{"formula": "Sc2VCo2", "sg": "C2/c, #15", "xc": "r²SCAN", "μ_0M [T]": 0.004, "Fermi-level spin polarization [%]": 23}
{"formula": "Ru5PtAl6", "sg": "Immm, #71", "xc": "r²SCAN", "E_form [eV atom⁻¹]": -0.8}
{"formula": "NaPb2MnF11", "sg": "C2/m, #12", "xc": "HSE", "largest sphere-integrated Mn moment magnitude [μB]": 4.18}
{"formula": "BaPdZrS3", "sg": "P21/m, #11", "xc": "r²SCAN", "B/G ratio": 2.47, "v_l [km s⁻¹]": 4.28, "transverse speed of sound [km s⁻¹]": 2.20, "average sound speed v_avg [km s⁻¹]": 2.46, "Debye temperature T_D [K]": 260, "minimum lattice thermal conductivity κ_min [W/mK]": 0.61}
{"formula": "(NH4)2MgF4", "sg": "P21/c, #14", "xc": "r2SCAN+rVV10 shifted to the HSE06 gap", "RI at 589 nm (close to the ab-plane normal)": 1.43, "RI at 589 nm (along b)": 1.44, "index of refraction at 3° to the a-axis for a wavelength of 589 nm": 1.44}
{"formula": "BaSb2Xe5F22", "sg": "Fmmm", "xc": "r²SCAN", "remark": "elastically unstable", "mass density [g/cm³]": 4.17}
{"formula": "Mg3RhPd2Ga3", "sg": "P-62m", "xc": "r²SCAN", "elastic stiffness C11 [GPa]": 172, "elastic stiffness C12 [GPa]": 94.1, "elastic stiffness C13 [GPa]": 84.4, "elastic stiffness C33 [GPa]": 99.7, "elastic stiffness C44 [GPa]": 51.4}
{"formula": "Ta3MnFe8", "sg": "R3m, #160", "xc": "r²SCAN", "Ta 5d projected DOS at the Fermi level (states/eV per Ta atom)": 0.76, "Mn 3d projected DOS at the Fermi level (states/eV per Mn atom)": 0.18, "Fe 3d projected DOS at the Fermi level (states/eV per Fe atom)": 0.43}
{"formula": "ScMgGaSn", "sg": "Pmmm, #47", "xc": "r²SCAN", "density of states at the Fermi level with spin-orbit coupling [per eV per atom]": 0.40}
{"formula": "Sc4PTe2S", "sg": "P2/m, #10", "xc": "r²SCAN", "interband imaginary permittivity ε″ at 0.5 eV": 45, "interband imaginary permittivity ε″ at 0.75 eV": 15, "interband imaginary permittivity ε″ at 1 eV": 5.9, "interband imaginary permittivity ε″ at 1.25 eV": 5.8, "interband imaginary permittivity ε″ at 1.5 eV": 7.7, "interband imaginary permittivity ε″ at 2 eV": 11}
{"formula": "C6Br2F4", "sg": "P21/c", "xc": "r2SCAN+rVV10", "conduction-band effective mass [m_0]": 0.70}
{"formula": "Sc4AuGaO", "sg": "Cmcm", "xc": "r²SCAN", "Q_LSP (−ε′/ε″) at 633 nm": 0.05, "absorptance averaged over the solar spectrum in the opaque limit [%]": 46, "luminous transmittance T_lum for a 10 nm thin film [%]": 27, "spectral width of the hyperbolic regime [eV]": 0.00, "mean ε2 over 800–2500 nm (interband only, no Drude term)": 30}